Relaxed structures from a DFT study of these cases:
- Cu on In's site with added H near the interface of amorphous HfO2 on amorphous In2O3
- Cu on In's site near the interface of amorphous HfO2 on amorphous In2O3

They can include metastable forms and reference structures, such as a clean host or a free molecule. Learned potentials proposed many of the starting structures, and made any amorphous part.

A periodic cell (CuHHf40In51O158, charge +1, net moment 2 μB), relaxed in r2SCAN:
251
Lattice="11 0 0 0 11 0 0 0 26.2338" pbc="T T T"
O 10.892 9.51 0.027
Hf 7.715 8.169 0.221
Hf 5.527 5.535 0.298
O 9.52 7.18 0.281
O 5.844 9.501 0.262
O 10.972 4.582 0.424
O 3.846 6.503 0.546
In 9.839 0.252 0.626
O 1.076 0.851 0.571
In 1.777 5.716 0.629
O 7.74 0.885 0.742
O 2.716 3.703 0.996
O 2.798 9.697 1.134
In 5.734 0.374 1.391
In 0.766 2.915 1.409
In 4.333 8.327 1.452
O 3.784 1.298 1.597
O 6.466 7.241 1.652
O 8.663 9.357 1.687
O 9.912 1.994 1.894
In 10.71 8.357 1.914
In 7.938 2.872 2.029
O 5.561 4.646 2.073
O 1.493 7.284 2.113
In 2.135 0.169 2.469
O 6.103 2.051 2.643
In 4.192 3.097 2.694
O 1.017 4.78 2.899
O 8.244 4.715 3.06
O 0.2 10.212 3.091
O 5.619 10.191 3.23
O 1.371 1.969 3.295
In 7.468 9.186 3.342
In 6.486 5.95 3.43
O 4.247 7.525 3.434
In 10.149 5.35 3.609
In 2.356 6.464 3.809
O 10.021 7.469 3.752
In 10.293 1.423 3.917
O 8.253 1.977 4.085
O 3.497 4.525 4.181
O 7.141 7.574 4.509
O 2.679 10.562 4.517
In 6.336 0.954 4.567
O 4.338 2 4.649
In 1.573 3.614 4.663
O 10.426 3.434 4.766
In 4.235 9.055 4.9
O 7.884 10.417 4.964
In 0.795 9.6 5.056
O 2.242 8.055 5.332
O 6.397 5.008 5.388
In 8.286 3.592 5.468
O 1.269 5.595 5.575
In 8.952 7.54 5.64
O 10.707 0.474 5.708
O 9.21 5.505 5.678
In 4.785 3.714 5.814
In 3.198 0.875 6.144
O 6.685 2.401 6.209
O 5.093 10.688 6.189
O 1.826 2.561 6.449
O 10.374 8.89 6.499
O 4.622 7.923 6.711
In 8.99 10.557 6.68
In 10.739 4.932 7.001
In 2.607 6.706 7.006
In 6.034 6.343 7.076
O 4.183 5.203 7.243
O 7.563 7.901 7.179
O 9.623 3.106 7.436
In 0.314 1.591 7.538
O 4.206 2.344 7.472
O 1.884 10.888 7.619
In 6.01 1.388 7.875
In 5.723 9.35 7.938
O 1.536 5.008 8.145
O 7.41 10.787 8.105
O 10.103 6.473 8.304
O 10.13 0.093 8.415
In 2.943 3.598 8.539
O 7.282 5.192 8.572
In 0.396 9.252 8.581
O 1.77 7.67 8.661
In 8.28 7.184 9.048
O 4.708 10.985 9.027
O 6.006 7.72 9.227
In 8.645 3.483 9.334
O 1.475 2.17 9.369
In 2.654 0.365 9.614
O 6.61 2.447 9.589
In 0.655 6.012 9.746
O 9.571 8.845 9.704
O 10.364 4.356 10.045
H 3.084 7.518 10.044
In 8.649 10.818 10.008
In 6 4.586 10.136
O 4.016 4.24 10.168
O 1.34 9.988 10.419
O 9.278 1.83 10.646
In 5.576 0.83 10.856
O 6.682 9.992 10.852
O 3.36 7.485 10.985
In 0.316 2.843 11.109
Cu 6.019 8.063 11.098
O 7.849 7.37 11.165
O 3.606 1.198 11.32
O 7.705 4.332 11.377
O 1.618 4.755 11.5
O 0.412 7.154 11.463
O 5.632 6.136 11.583
In 9.662 8.288 11.823
In 3.607 5.451 11.912
In 1.887 8.673 11.921
O 9.023 10.294 12.065
O 6.721 1.21 12.493
In 8.261 2.639 12.456
O 0.988 1.613 12.774
In 7.479 5.963 12.764
O 10.207 3.671 12.888
In 0.154 5.512 12.937
In 3.047 2.288 13.031
O 5.887 8.559 12.984
O 4.477 3.781 13.119
In 7.131 10.244 13.178
O 0.206 9.011 13.311
O 9.382 6.789 13.364
O 3.193 9.16 13.449
In 10.29 10.859 13.599
O 3.593 6.297 13.888
O 9.261 1.594 14.039
O 1.608 3.959 14.188
O 7.256 3.493 14.257
O 6.328 6.064 14.504
Hf 4.565 8.048 14.542
O 3.69 1.044 14.585
Hf 0.156 2.65 14.576
O 8.848 9.397 14.625
O 0.637 6.352 14.822
In 2.272 10.458 14.771
Hf 5.426 4.181 14.866
O 6.916 0.319 15.125
O 0.527 0.545 15.175
Hf 10.428 7.989 15.175
Hf 2.407 5.526 15.46
O 6.276 8.481 15.601
Hf 7.984 2.147 15.666
O 9.714 3.585 15.694
O 1.219 8.837 15.689
O 3.599 3.887 15.891
O 3.872 9.738 16.039
Hf 4.942 0.593 16.194
O 9.05 6.468 16.162
O 5.921 2.549 16.282
O 3.453 7.162 16.252
Hf 7.058 6.841 16.445
Hf 8.056 9.986 16.486
O 9.186 0.73 16.601
O 0.966 2.479 16.573
O 5.744 5.265 16.726
O 9.932 9.057 16.919
Hf 9.368 4.74 17.279
Hf 2.387 8.544 17.304
Hf 0.147 0.84 17.419
O 1.81 5.084 17.362
O 8.073 3.189 17.516
O 6.292 10.758 17.491
O 3.646 1.136 17.603
Hf 2.607 3.153 17.641
O 7.551 8.349 17.715
O 1.431 10.367 17.924
Hf 6.293 3.949 18.071
O 0.792 7.476 18.083
O 7.652 5.607 18.282
O 4.434 3.407 18.558
O 10.636 4.489 18.746
O 8.562 10.268 18.827
O 1.513 1.692 18.944
Hf 10.151 8.626 18.937
O 10.084 1.592 19.026
Hf 6.599 9.671 19.13
O 3.212 9.043 19.159
Hf 1.263 5.841 19.325
Hf 2.938 0.151 19.378
O 5.822 7.867 19.462
O 2.152 3.905 19.62
O 3.197 6.258 19.606
O 9.063 7.27 19.872
O 4.976 10.735 19.907
Hf 0.245 2.964 20.123
O 6.137 4.485 20.112
Hf 7.153 6.43 20.227
O 10.572 9.996 20.333
Hf 8.966 0.59 20.416
Hf 4.104 3.68 20.528
Hf 4.035 7.684 20.545
O 7.224 1.815 20.571
O 0.486 7.523 20.568
O 3.677 1.712 20.783
O 0.31 4.962 21.15
O 7.21 10.261 21.054
O 1.991 10.742 21.222
O 9.601 2.503 21.331
O 8.455 5.159 21.28
Hf 5.643 0.788 21.526
O 5.482 6.648 21.553
Hf 7.473 3.501 21.825
Hf 9.915 6.566 21.833
Hf 0.892 9.128 21.792
O 1.112 2.497 21.974
O 3.213 4.73 21.982
O 7.82 7.604 21.991
O 5.393 2.86 22.144
O 2.786 8.066 22.08
O 9.313 0.154 22.378
O 10.027 8.55 22.652
O 4.284 10.945 22.735
Hf 2.503 1.089 22.815
Hf 8.055 9.579 22.892
Hf 1.332 4.476 23.001
O 6.492 4.785 23.208
O 0.663 6.495 23.171
Hf 10.251 1.801 23.274
Hf 6.522 6.805 23.395
O 6.804 0.322 23.523
O 8.229 2.778 23.503
Hf 4.462 4.407 23.611
O 6.175 8.836 23.644
O 0.831 0.596 23.781
O 3.022 2.832 23.814
O 9.221 6.298 23.892
O 1.171 9.04 23.868
O 10.771 3.677 23.989
O 4.603 6.432 24.042
Hf 2.643 7.312 24.053
O 2.508 5.237 24.489
Hf 5.047 10.317 24.541
Hf 10.475 7.888 24.703
O 8.592 9.036 24.812
O 3.152 0.448 24.868
O 3.54 8.928 24.936
O 9.389 1.134 25.017
Hf 7.456 1.775 25.096
In 9.409 4.75 25.315
O 6.917 6.565 25.442
O 4.984 3.901 25.512
O 5.501 1.149 25.581
O 1.263 7.338 25.617
Hf 1.806 10.116 25.581
In 3.558 2.263 25.877
O 7.868 3.588 26.177

A periodic cell (CuHHf40In51O158, charge -1), relaxed in r2SCAN:
251
Lattice="11 0 0 0 11 0 0 0 26.2338" pbc="T T T"
O 10.886 9.498 0.003
Hf 7.715 8.149 0.22
O 5.843 9.489 0.236
Hf 5.534 5.53 0.315
O 9.523 7.157 0.261
O 10.992 4.579 0.394
O 3.854 6.504 0.527
In 9.844 0.244 0.64
O 1.065 0.849 0.558
In 1.787 5.718 0.629
O 7.74 0.861 0.733
O 2.716 3.699 0.987
O 2.799 9.701 1.107
In 5.733 0.365 1.383
In 0.758 2.922 1.412
In 4.328 8.326 1.459
O 3.781 1.294 1.587
O 6.451 7.222 1.623
O 8.665 9.336 1.668
O 9.893 2.004 1.89
In 10.72 8.348 1.91
In 7.926 2.915 2.039
O 5.565 4.641 2.084
O 1.517 7.291 2.096
In 2.124 0.17 2.455
O 6.104 2.046 2.617
In 4.189 3.095 2.695
O 1.01 4.787 2.881
O 8.262 4.815 2.913
O 0.191 10.213 3.047
O 5.614 10.185 3.202
O 1.359 1.975 3.281
In 7.485 9.228 3.346
In 6.497 5.963 3.441
O 4.254 7.524 3.43
In 10.138 5.354 3.607
In 2.353 6.474 3.812
O 10.067 7.483 3.764
In 10.261 1.462 3.924
O 8.23 2.084 4.094
O 3.495 4.535 4.171
O 7.179 7.599 4.484
O 2.668 10.578 4.497
In 6.327 0.986 4.571
O 4.342 2.02 4.64
In 1.575 3.623 4.653
O 10.432 3.453 4.767
In 4.226 9.065 4.897
O 7.914 10.506 4.914
In 0.776 9.613 5.028
O 2.228 8.072 5.311
O 6.408 5.03 5.399
In 8.289 3.597 5.58
O 1.28 5.602 5.572
O 10.699 0.49 5.689
O 9.213 5.51 5.654
In 8.968 7.544 5.654
In 4.787 3.736 5.82
In 3.197 0.88 6.141
O 6.667 2.408 6.232
O 5.082 10.694 6.168
O 1.823 2.566 6.433
O 10.375 8.919 6.49
O 4.598 7.93 6.697
In 8.976 10.564 6.678
In 10.753 4.955 6.996
In 2.614 6.734 7.004
In 6.023 6.368 7.134
O 7.574 7.925 7.168
O 4.174 5.21 7.251
O 9.612 3.14 7.44
In 0.315 1.613 7.531
O 4.196 2.35 7.465
O 1.873 10.903 7.624
In 5.999 1.401 7.906
In 5.703 9.351 7.965
O 7.391 10.793 8.078
O 1.542 5.029 8.155
O 10.098 6.498 8.267
O 10.115 0.147 8.399
In 2.955 3.621 8.545
O 7.289 5.176 8.561
In 0.398 9.295 8.57
O 1.761 7.697 8.651
O 4.695 0 9.034
In 8.274 7.216 9.057
O 5.98 7.7 9.213
O 1.483 2.187 9.373
In 8.643 3.518 9.365
In 2.657 0.382 9.62
O 6.604 2.453 9.615
In 0.635 6.056 9.727
O 9.587 8.903 9.67
O 10.386 4.383 10.044
In 8.631 10.845 9.995
H 3.057 7.411 10.069
O 4.034 4.208 10.182
In 6.011 4.639 10.154
O 1.349 10.002 10.434
O 9.295 1.854 10.663
O 6.706 10.059 10.85
In 5.58 0.869 10.885
O 3.273 7.367 11.021
In 0.318 2.866 11.11
O 8.079 7.214 11.118
Cu 5.921 8.15 11.115
O 3.59 1.165 11.363
O 7.726 4.325 11.373
O 0.419 7.153 11.468
O 1.631 4.721 11.56
O 5.63 6.099 11.647
In 9.681 8.3 11.799
In 3.634 5.397 11.944
In 1.9 8.666 11.91
O 9.051 10.31 12.055
O 6.709 1.243 12.549
In 8.251 2.656 12.465
In 7.516 6.025 12.719
O 0.93 1.581 12.779
O 10.212 3.685 12.911
In 0.139 5.531 12.93
In 3.011 2.265 13.059
O 4.48 3.702 13.126
O 5.892 8.621 13.079
In 7.166 10.272 13.157
O 0.233 9.054 13.31
O 9.436 6.854 13.458
O 3.174 9.03 13.501
In 10.375 10.941 13.487
O 9.244 1.601 14.047
O 3.834 6.127 14.034
O 1.627 3.907 14.229
O 7.227 3.54 14.263
O 6.491 6.119 14.549
O 3.649 1.006 14.598
Hf 0.137 2.654 14.602
Hf 4.634 8.031 14.587
O 8.821 9.408 14.63
Hf 5.399 4.284 14.825
O 0.719 6.389 14.768
In 2.268 10.398 14.779
Hf 10.427 8.009 15.131
O 6.895 0.348 15.152
O 0.527 0.536 15.178
Hf 2.419 5.518 15.493
Hf 7.944 2.186 15.648
O 9.704 3.622 15.692
O 1.221 8.809 15.699
O 6.266 8.48 15.771
O 3.604 3.876 15.929
O 3.884 9.732 16.05
Hf 4.931 0.593 16.184
O 9.153 6.508 16.241
O 5.9 2.584 16.283
O 3.412 7.158 16.294
Hf 7.122 6.844 16.474
Hf 8.072 10.04 16.471
O 9.158 0.791 16.6
O 0.921 2.462 16.609
O 5.725 5.327 16.726
O 10.012 9.251 16.88
Hf 9.385 4.735 17.298
Hf 2.342 8.519 17.329
Hf 0.125 0.784 17.399
O 1.767 5.069 17.369
O 8.055 3.208 17.511
O 6.261 10.719 17.492
O 3.667 1.151 17.622
Hf 2.59 3.136 17.642
O 7.788 8.354 17.771
O 1.51 10.394 17.876
Hf 6.258 3.964 18.026
O 0.713 7.485 18.109
O 7.649 5.605 18.273
O 4.415 3.422 18.564
O 10.624 4.464 18.781
Hf 9.98 8.607 18.832
O 8.518 10.348 18.814
O 10.093 1.565 19.034
O 1.513 1.67 18.954
Hf 6.595 9.66 19.123
O 3.192 9.032 19.176
Hf 1.233 5.834 19.348
Hf 2.936 0.141 19.362
O 5.837 7.828 19.379
O 2.144 3.893 19.629
O 3.172 6.262 19.586
O 9.068 7.195 19.895
O 4.973 10.698 19.919
Hf 0.253 2.933 20.126
O 6.137 4.459 20.102
Hf 7.15 6.397 20.223
O 10.533 9.91 20.255
Hf 8.963 0.587 20.416
Hf 4.102 3.654 20.53
Hf 4.037 7.675 20.517
O 7.219 1.786 20.58
O 0.507 7.435 20.622
O 3.68 1.689 20.782
O 7.208 10.23 21.051
O 0.304 4.916 21.175
O 1.954 10.734 21.21
O 9.598 2.481 21.334
O 8.447 5.124 21.286
Hf 5.641 0.759 21.535
O 5.489 6.654 21.523
Hf 0.869 9.092 21.74
Hf 7.463 3.475 21.824
Hf 9.916 6.526 21.832
O 1.109 2.466 21.983
O 3.213 4.714 21.977
O 7.816 7.584 21.987
O 2.792 8.049 22.055
O 5.388 2.833 22.15
O 9.339 0.115 22.366
O 10.025 8.521 22.636
O 4.272 10.918 22.728
Hf 2.494 1.059 22.814
Hf 8.058 9.553 22.88
Hf 1.332 4.445 23.014
O 6.477 4.773 23.189
O 0.656 6.457 23.199
Hf 10.246 1.778 23.28
Hf 6.518 6.792 23.389
O 6.8 0.303 23.506
O 8.223 2.749 23.497
Hf 4.455 4.396 23.616
O 6.169 8.821 23.628
O 0.832 0.586 23.807
O 3.01 2.817 23.809
O 1.166 9.026 23.829
O 9.209 6.278 23.885
O 10.761 3.653 23.99
O 4.594 6.427 24.003
Hf 2.638 7.301 24.028
O 2.517 5.224 24.488
Hf 5.045 10.297 24.54
Hf 10.479 7.87 24.689
O 8.584 9.006 24.795
O 3.155 0.435 24.862
O 3.532 8.918 24.907
O 9.385 1.105 25.013
Hf 7.456 1.758 25.103
In 9.406 4.752 25.323
O 6.915 6.545 25.426
O 4.983 3.898 25.513
O 5.5 1.139 25.568
O 1.275 7.347 25.607
Hf 1.795 10.101 25.557
In 3.551 2.253 25.877
O 7.866 3.57 26.159

A periodic cell (CuHHf40In51O158, charge +3, net moment 2 μB), relaxed in r2SCAN:
251
Lattice="11 0 0 0 11 0 0 0 26.2338" pbc="T T T"
O 10.909 9.524 0.031
Hf 5.362 5.525 0.159
O 9.524 7.242 0.326
Hf 7.739 8.246 0.258
O 5.849 9.525 0.256
O 10.951 4.588 0.373
In 9.82 0.257 0.608
O 1.106 0.866 0.551
O 3.772 6.575 0.633
O 7.725 0.92 0.722
In 1.688 5.763 0.768
O 2.716 3.738 0.982
O 2.802 9.7 1.164
In 5.747 0.407 1.383
In 0.759 2.925 1.352
In 4.39 8.39 1.493
O 3.794 1.323 1.58
O 8.68 9.486 1.703
O 9.924 2.009 1.851
O 6.598 7.545 1.909
In 7.955 2.876 1.963
O 5.558 4.76 1.984
In 10.643 8.458 1.966
O 1.365 7.338 2.238
In 2.155 0.206 2.466
O 6.106 2.128 2.615
In 4.208 3.16 2.629
O 0.949 4.805 2.845
O 8.24 4.686 3.118
O 0.212 10.272 3.143
O 5.652 10.227 3.231
O 1.357 2.006 3.275
In 6.504 5.996 3.385
In 7.455 9.07 3.367
O 4.237 7.582 3.476
In 10.137 5.466 3.623
O 9.727 7.554 3.723
In 2.381 6.531 3.838
In 10.317 1.434 3.876
O 8.281 1.912 4.017
O 3.458 4.581 4.114
In 6.356 0.951 4.51
O 2.703 10.6 4.516
O 4.32 2.044 4.583
In 1.55 3.659 4.606
O 10.397 3.497 4.799
O 6.971 7.557 4.758
In 4.255 9.106 4.931
O 7.88 10.323 4.999
In 0.836 9.677 5.102
In 8.23 3.652 5.263
O 6.359 4.979 5.275
O 2.273 8.111 5.398
O 1.204 5.659 5.507
O 10.747 0.546 5.71
In 4.733 3.76 5.731
O 9.128 5.578 5.695
In 8.887 7.628 5.743
In 3.219 0.951 6.105
O 6.715 2.437 6.104
O 5.12 10.771 6.138
O 1.843 2.636 6.423
O 10.375 8.933 6.51
In 9.037 10.669 6.645
In 6.058 6.424 6.814
In 10.706 4.907 6.917
O 4.657 8.049 6.863
In 2.568 6.73 7.013
O 4.177 5.313 7.122
O 4.247 2.454 7.398
O 7.457 8.007 7.414
In 0.354 1.639 7.537
O 9.675 3.106 7.517
O 1.93 10.936 7.585
In 6.068 1.535 7.815
In 5.811 9.544 7.827
O 1.514 5.026 8.086
O 7.486 10.949 8.07
O 10.127 6.466 8.245
O 10.211 0.097 8.41
In 2.935 3.632 8.472
O 7.125 5.417 8.543
In 0.435 9.268 8.574
O 1.799 7.676 8.707
O 4.741 0.217 8.97
In 8.376 7.139 9.098
O 1.498 2.209 9.361
In 8.717 3.477 9.38
O 6.673 2.533 9.55
In 2.682 0.406 9.588
In 0.667 6.016 9.708
O 9.618 8.839 9.718
O 6.086 9.056 9.926
H 3.271 7.538 10.044
In 8.766 10.855 9.975
O 4.016 4.239 10.111
O 10.364 4.424 10.143
In 6.008 4.562 10.089
O 1.403 9.997 10.395
O 9.354 1.824 10.662
O 6.714 10.15 10.666
In 5.543 1.02 10.817
O 3.576 7.506 10.977
In 0.355 2.848 11.122
O 7.781 7.305 11.125
Cu 5.719 7.702 11.169
O 3.578 1.211 11.345
O 7.737 4.275 11.33
O 0.461 7.144 11.445
O 1.631 4.726 11.497
O 5.608 5.922 11.698
In 9.642 8.244 11.813
In 1.918 8.65 11.869
In 3.594 5.302 11.96
O 8.976 10.246 12.046
O 6.798 1.113 12.395
In 8.296 2.601 12.465
In 7.553 5.886 12.736
O 0.941 1.548 12.774
O 10.219 3.654 12.91
In 0.17 5.494 12.921
In 3.002 2.226 13.098
O 4.477 3.677 13.131
O 5.896 8.561 13.088
O 9.41 6.769 13.347
O 0.225 8.994 13.281
In 7.167 10.215 13.264
O 3.164 9.128 13.435
In 10.342 10.853 13.517
O 3.595 6.263 13.888
O 9.274 1.544 14.043
O 7.258 3.398 14.229
O 1.635 3.886 14.171
O 6.422 5.965 14.484
O 3.686 0.967 14.597
Hf 0.145 2.614 14.595
Hf 4.457 8.043 14.575
O 8.89 9.386 14.629
O 0.653 6.306 14.81
In 2.252 10.409 14.801
Hf 5.446 4.116 14.86
O 6.942 0.294 15.125
O 0.523 0.508 15.184
Hf 10.44 7.955 15.167
O 6.331 8.449 15.45
Hf 2.411 5.468 15.471
Hf 8.002 2.111 15.682
O 9.703 3.541 15.706
O 1.219 8.79 15.716
O 3.608 3.836 15.884
O 3.894 9.668 16.029
O 9.069 6.401 16.143
Hf 4.947 0.574 16.208
O 5.93 2.51 16.271
O 3.455 7.117 16.26
Hf 7.088 6.739 16.375
Hf 8.093 9.969 16.498
O 9.21 0.695 16.622
O 0.971 2.458 16.574
O 5.745 5.216 16.7
O 9.884 8.92 16.946
Hf 9.374 4.699 17.303
Hf 0.171 0.814 17.429
O 1.825 5.047 17.367
Hf 2.394 8.492 17.354
O 8.072 3.151 17.533
O 6.314 10.768 17.481
O 3.626 1.082 17.589
Hf 2.616 3.111 17.645
O 7.323 8.333 17.581
O 1.409 10.298 17.953
Hf 6.3 3.927 18.079
O 0.826 7.428 18.118
O 7.65 5.592 18.257
O 4.45 3.35 18.55
O 10.65 4.456 18.756
O 8.554 10.159 18.808
O 1.52 1.65 18.941
O 10.088 1.544 19.02
Hf 10.214 8.596 18.981
Hf 6.563 9.649 19.125
O 3.241 8.998 19.185
Hf 2.942 0.108 19.401
Hf 1.285 5.795 19.355
O 5.832 7.85 19.548
O 2.162 3.861 19.613
O 3.219 6.223 19.629
O 9.037 7.275 19.833
O 4.981 10.739 19.885
Hf 0.246 2.923 20.125
O 6.136 4.478 20.107
Hf 7.147 6.41 20.261
Hf 8.956 0.543 20.401
O 10.568 9.985 20.37
Hf 4.107 3.638 20.516
O 7.221 1.787 20.551
O 0.475 7.507 20.603
Hf 4.046 7.627 20.618
O 3.666 1.676 20.795
O 7.206 10.229 21.037
O 0.331 4.943 21.15
O 2.006 10.685 21.22
O 9.594 2.469 21.31
O 8.473 5.134 21.277
Hf 5.651 0.763 21.529
O 5.489 6.607 21.649
Hf 7.492 3.468 21.807
Hf 0.89 9.11 21.843
Hf 9.902 6.555 21.857
O 1.107 2.46 21.962
O 3.217 4.698 21.954
O 7.834 7.571 21.992
O 5.402 2.841 22.129
O 2.767 7.987 22.136
O 9.284 0.134 22.363
O 10.021 8.534 22.684
O 4.284 10.893 22.714
Hf 2.509 1.056 22.803
Hf 8.047 9.556 22.89
Hf 1.328 4.447 22.998
O 6.527 4.744 23.234
O 0.549 6.428 23.247
Hf 10.251 1.754 23.252
O 6.791 0.295 23.489
O 8.24 2.748 23.48
Hf 6.63 6.747 23.483
Hf 4.469 4.38 23.564
O 0.822 0.523 23.727
O 6.197 8.784 23.666
O 3.007 2.81 23.794
O 9.067 6.304 23.92
O 1.181 8.979 23.908
O 10.767 3.631 23.967
Hf 2.659 7.285 24.127
O 4.692 6.351 24.215
O 2.541 5.225 24.428
Hf 5.053 10.289 24.53
Hf 10.466 7.874 24.745
O 3.145 0.418 24.84
O 8.601 9.058 24.825
O 9.378 1.105 24.993
O 3.56 8.902 24.97
Hf 7.44 1.758 25.067
In 9.397 4.691 25.252
O 4.955 3.828 25.468
O 5.491 1.123 25.55
O 6.878 6.604 25.607
Hf 1.82 10.096 25.604
O 1.263 7.308 25.658
In 3.518 2.235 25.857
O 7.868 3.561 26.131

A periodic cell (CuHHf40In51O158, charge +1), relaxed in r2SCAN:
251
Lattice="11 0 0 0 11 0 0 0 26.2338" pbc="T T T"
O 10.912 9.516 0.021
Hf 5.383 5.51 0.171
Hf 7.745 8.227 0.237
O 5.856 9.513 0.244
O 9.533 7.22 0.303
O 10.967 4.599 0.382
O 1.109 0.862 0.549
In 9.834 0.249 0.607
O 3.799 6.564 0.633
O 7.733 0.909 0.73
In 1.716 5.772 0.737
O 2.726 3.733 0.977
O 2.817 9.698 1.137
In 5.75 0.395 1.379
In 0.771 2.928 1.355
In 4.397 8.384 1.499
O 3.801 1.315 1.577
O 8.684 9.458 1.686
O 9.929 2.009 1.84
O 6.596 7.511 1.881
In 7.957 2.874 1.983
O 5.573 4.736 1.989
In 10.657 8.436 1.952
O 1.4 7.345 2.211
In 2.155 0.192 2.449
O 6.111 2.108 2.617
In 4.211 3.144 2.637
O 0.987 4.821 2.849
O 8.261 4.694 3.08
O 0.211 10.264 3.121
O 5.646 10.205 3.206
O 1.376 2.003 3.259
In 7.454 9.062 3.347
In 6.538 5.97 3.388
O 4.237 7.568 3.471
In 10.149 5.437 3.62
O 9.773 7.532 3.715
In 2.377 6.516 3.833
In 10.323 1.431 3.86
O 8.285 1.926 4.034
O 3.48 4.565 4.121
In 6.359 0.938 4.515
O 2.701 10.59 4.498
O 4.328 2.025 4.584
In 1.563 3.652 4.61
O 10.416 3.478 4.738
O 7.008 7.546 4.722
In 4.25 9.086 4.93
O 7.884 10.334 4.96
In 0.836 9.673 5.092
O 6.399 4.961 5.288
In 8.29 3.609 5.362
O 2.272 8.1 5.388
O 1.23 5.641 5.522
O 10.749 0.545 5.689
In 4.76 3.739 5.737
O 9.173 5.561 5.686
In 8.905 7.607 5.733
In 3.217 0.931 6.106
O 6.705 2.417 6.116
O 5.11 10.736 6.122
O 1.841 2.623 6.415
O 10.368 8.94 6.485
In 9.033 10.668 6.624
O 4.668 8.012 6.844
In 6.079 6.381 6.851
In 10.734 4.944 6.968
In 2.607 6.73 7.02
O 4.203 5.284 7.132
O 4.236 2.426 7.396
O 9.621 3.133 7.431
O 7.47 7.968 7.38
In 0.347 1.652 7.525
O 1.921 10.92 7.57
In 6.059 1.522 7.839
In 5.808 9.516 7.833
O 7.479 10.946 8.023
O 1.555 5.04 8.105
O 10.158 6.525 8.239
O 10.205 0.127 8.381
In 2.953 3.622 8.498
O 7.193 5.354 8.537
In 0.424 9.268 8.571
O 1.803 7.688 8.685
O 4.729 0.172 8.967
In 8.386 7.173 9.106
O 1.503 2.196 9.348
In 8.674 3.518 9.346
In 2.67 0.382 9.585
O 6.636 2.536 9.563
In 0.684 6.032 9.731
O 9.624 8.896 9.695
O 6.29 8.992 9.848
O 10.413 4.379 9.995
In 8.77 10.88 9.968
O 4.03 4.216 10.132
In 6.012 4.623 10.123
H 3.071 7.382 10.084
O 1.393 9.984 10.405
O 9.334 1.854 10.632
O 6.764 10.171 10.629
In 5.534 0.998 10.817
O 3.347 7.343 11.025
In 0.335 2.868 11.107
O 8.035 7.182 11.128
Cu 5.687 7.726 11.101
O 3.565 1.162 11.348
O 7.764 4.297 11.306
O 1.62 4.718 11.519
O 0.426 7.142 11.461
O 5.62 5.928 11.739
In 9.666 8.271 11.828
In 1.906 8.646 11.906
In 3.604 5.308 11.981
O 8.986 10.275 12.052
O 6.786 1.125 12.394
In 8.263 2.63 12.442
In 7.579 5.933 12.743
O 0.918 1.581 12.766
O 10.2 3.683 12.878
In 0.161 5.514 12.951
In 2.979 2.209 13.087
O 4.457 3.63 13.113
O 5.836 8.67 13.113
In 7.15 10.225 13.249
O 0.216 9.038 13.301
O 9.447 6.821 13.455
O 3.133 8.986 13.517
In 10.315 10.893 13.528
O 9.236 1.593 14.028
O 3.886 6.075 14.068
O 7.194 3.486 14.189
O 1.596 3.917 14.209
O 3.638 0.961 14.6
Hf 0.121 2.641 14.598
O 6.564 6.071 14.557
Hf 4.625 8.041 14.616
O 8.824 9.402 14.639
Hf 5.381 4.278 14.813
O 0.735 6.391 14.768
In 2.252 10.363 14.804
O 6.89 0.347 15.138
O 0.517 0.521 15.164
Hf 10.434 7.988 15.157
Hf 2.422 5.508 15.518
Hf 7.938 2.192 15.641
O 9.679 3.624 15.667
O 1.21 8.784 15.725
O 6.276 8.457 15.789
O 3.587 3.849 15.913
O 3.894 9.708 16.047
Hf 4.92 0.581 16.193
O 5.899 2.586 16.262
O 9.178 6.507 16.259
O 3.394 7.147 16.311
Hf 7.132 6.822 16.477
Hf 8.066 10.038 16.496
O 9.149 0.791 16.583
O 0.901 2.449 16.596
O 5.714 5.319 16.713
O 10.01 9.26 16.889
Hf 9.387 4.721 17.306
Hf 0.12 0.761 17.397
O 1.762 5.053 17.379
Hf 2.328 8.49 17.372
O 8.048 3.202 17.503
O 6.256 10.701 17.484
O 3.66 1.141 17.618
Hf 2.576 3.112 17.64
O 7.79 8.335 17.791
O 1.528 10.379 17.866
Hf 6.251 3.963 18.022
O 0.697 7.472 18.147
O 7.647 5.594 18.274
O 4.406 3.416 18.547
O 10.62 4.445 18.791
Hf 9.946 8.587 18.832
O 8.496 10.343 18.804
O 1.503 1.648 18.942
O 10.089 1.539 19.026
Hf 6.576 9.64 19.129
O 3.183 8.997 19.217
Hf 2.929 0.116 19.368
Hf 1.228 5.813 19.378
O 5.83 7.807 19.43
O 2.133 3.866 19.63
O 3.174 6.229 19.613
O 9.074 7.16 19.909
O 4.968 10.699 19.897
Hf 0.245 2.908 20.125
O 6.125 4.458 20.101
Hf 7.143 6.383 20.25
O 10.516 9.873 20.256
Hf 8.948 0.572 20.407
Hf 4.087 3.639 20.512
O 7.208 1.769 20.571
Hf 4.038 7.631 20.568
O 0.524 7.398 20.681
O 3.668 1.672 20.782
O 7.194 10.208 21.048
O 0.304 4.896 21.189
O 1.948 10.705 21.207
O 9.585 2.464 21.323
O 8.437 5.109 21.311
Hf 5.628 0.746 21.522
O 5.496 6.631 21.613
Hf 7.462 3.452 21.817
Hf 0.861 9.071 21.758
Hf 9.902 6.514 21.853
O 1.093 2.436 21.982
O 3.207 4.701 21.966
O 7.822 7.574 21.992
O 5.381 2.828 22.141
O 2.791 7.99 22.11
O 9.332 0.095 22.352
O 10.024 8.505 22.662
O 4.271 10.879 22.713
Hf 2.488 1.03 22.805
Hf 8.056 9.538 22.878
Hf 1.322 4.423 23.021
O 6.502 4.734 23.236
Hf 10.247 1.743 23.26
O 0.554 6.399 23.29
O 6.793 0.284 23.489
O 8.231 2.733 23.485
Hf 6.616 6.741 23.46
Hf 4.456 4.365 23.573
O 6.205 8.775 23.678
O 0.826 0.543 23.792
O 2.99 2.798 23.798
O 9.065 6.291 23.917
O 1.177 8.982 23.854
O 10.76 3.612 23.996
Hf 2.66 7.28 24.082
O 4.678 6.35 24.183
O 2.538 5.216 24.453
Hf 5.058 10.279 24.527
Hf 10.48 7.862 24.717
O 3.156 0.404 24.843
O 8.616 9.045 24.812
O 3.559 8.892 24.937
O 9.367 1.08 24.991
Hf 7.441 1.749 25.074
In 9.399 4.705 25.272
O 4.955 3.821 25.476
O 5.495 1.116 25.551
O 6.88 6.588 25.585
O 1.291 7.348 25.648
Hf 1.817 10.072 25.571
In 3.513 2.221 25.857
O 7.874 3.554 26.137
